DFT results

Task: estimate the DFT-HSE06 result for intermetallic Ti₃Cu₄ in I4/mmm, no. 139 (+1% strain applied along the [001] axis).
Answer: net magnetic moment μ 0.09 μB/atom

Q: What does DFT (LDA) give for Nb2ZrC3 in Immm (remark: doubtful: it includes the strain energy of another functional's geometry)?
A: The formation energy per atom is -0.73 eV atom⁻¹.

Task: estimate the DFT-r2SCAN result for ScLa2Zn3 in P4/mmm.
Answer: density of states within about 0.2 eV of the Fermi energy 0.966 states/eV per atom, direction-averaged Drude plasma frequency 3.760 eV, in-plane Drude plasma frequency 4.171 eV, intraband plasma energy for polarisation parallel to the c axis 2.758 eV, direction-averaged ρλ 13.56 10⁻¹⁶ Ω m² and basal-plane ρλ 11.00 10⁻¹⁶ Ω m²

Task: estimate the r2SCAN+SOC result for Zr₂CN in I4₁/amd, no. 141.
Answer: atomic volume 12.6 Å^3/atom

Task: estimate the MACE-MPA-0+D3(BJ) (machine-learned potential) result for CsI₂ (cesium iodide) in C2/m, no. 12 (remark: without LO-TO splitting).
Answer: highest-frequency Γ mode without LO–TO splitting 173 cm-1

Q: What does DFT-r2SCAN give for CuAl2AsTe2 in I-4m2?
A: The electron effective mass m* is 0.25 mₑ.

Q: What does HISS give for intermetallic Pt₃Ni₂Au in P4/mmm, no. 123 (pressure: 10 GPa)?
A: The net magnetic moment μ is 0.57 μB/atom.

Task: estimate the DFT-r2SCAN result for Ta3Mn3Ir3Al2Tl in Imm2.
Answer: average nearest-neighbor distance around Tl (CN = 8) 2.738 angstrom

Task: estimate the DFT-PBEsol result for Ga₂Al₂Te₃SSe₂ in P1, no. 1.
Answer: frequency of the highest optical mode at Γ in the computed cell 450.4 cm-1 and E_mix (ref. GaAlS₂Se and GaAlTe₂Se, both Cm) 12.18 meV per atom

Task: estimate the DFT-HSE06 result for KBrCl₂ in R-3m, no. 166 (remark: without LO-TO splitting).
Answer: highest-frequency Γ mode without LO–TO splitting 283 cm-1

Task: estimate the PET-OMat-S (machine-learned potential) result for Sn₂Cd₃Se₂Te₃ in R3m, no. 160 (remark: without LO-TO splitting).
Answer: highest-frequency Γ mode without LO–TO splitting 139 cm-1

Task: estimate the PET-OMat-S (machine-learned potential) result for MgAl2Se4 in I-4.
Answer: atomic volume 26.2 Å^3/atom

Q: What does evGW@r2SCAN give for CdHgSSe in Pmm2?
A: The theoretical Eg is 0.64 eV.

Task: estimate the HSE12 result for Sc₂SiO₅ in Cmc2₁, no. 36.
Answer: atomic volume 11.4 Å^3/atom

Q: What does DFT-r2SCAN give for intermetallic ScRhNiHg in F-43m, no. 216?
A: The lowest zone-center optical phonon frequency (negative if imaginary) is 135.4 cm-1.

Q: What does WC give for Ti₄N (titanium nitride) in Pm-3m, no. 221?
A: The density of states within about 0.2 eV of the Fermi energy is 0.975 states/eV per atom.

Task: estimate the DFT-HSE06 result for MgHg₂S₃ (magnesium mercury sulfide) in Immm, no. 71 (at the lattice parameters of MgCd₂S₃).
Answer: theoretical Eg 0.00 eV

Q: What does DFT-PBEsol give for La₃SnO (lanthanum tin oxide) in Pm-3m, no. 221?
A: The density of states within about 0.2 eV of the Fermi energy is 0.861 states/eV per atom, the GH is 39.86 GPa, the VRH-averaged elastic modulus E is 102.3 GPa, the single-crystal elastic constant C11 is 141.5 GPa, the single-crystal elastic constant C12 is 47.08 GPa and the single-crystal elastic constant C44 is 35.60 GPa.

Q: What does vdW-DF-cx give for Zr₄Ti₄Si₃Ge in I4mm, no. 107 (remark: doubtful: it includes the strain energy of another functional's geometry)?
A: The E_mix (ref. ZrTiSi and ZrTiGe, both P4/nmm) is 0.026 meV per atom.

Q: What does DFT-HSE06 give for D022 VPd₃ in I4/mmm, no. 139 (remark: doubtful: the run may have ended in a false, metastable or unconverged electronic or spin state)?
A: The net magnetic moment μ is 0.30 μB/atom.

Task: estimate the PET-MAD-S 1.6 (machine-learned potential) result for V₄SnB₂Se in P-6m2, no. 187.
Answer: single-crystal elastic constant C44 129.2 GPa, VRH Poisson's ratio 0.206, longitudinal wave velocity of the polycrystalline aggregate 6.556 km/s, polycrystalline transverse sound velocity 3.988 km/s and θD from the mean sound velocity 554.2 K

Q: What does PET-OMat-S (machine-learned potential) give for Al₄P₃As in Pmm2, no. 25?
A: The lowest zone-center optical phonon frequency (negative if imaginary) is 97.78 cm-1, the mean phonon thermal conductivity κph at a temperature of 300 K is 42.42 W/(m·K) and the directionally averaged lattice thermal conductivity at 300 K without isotope scattering is 42.42 W/(m·K).

Q: What does PBEsol+D3(BJ) give for NaHgInBr₆ (sodium mercury indium bromide) in P312, no. 149 (remark: doubtful)?
A: The hole conductivity effective mass (directional harmonic mean) is 1.515 mₑ.

Task: estimate the SevenNet-l3i5 (machine-learned potential) result for BaCa5Ga2O2 in I4/mmm (remark: doubtful: the cell and its end members may not have kept one structure).
Answer: E_mix (ref. Ca₃GaO and Ba₃GaO, both Pm-3m) 46.53 meV per atom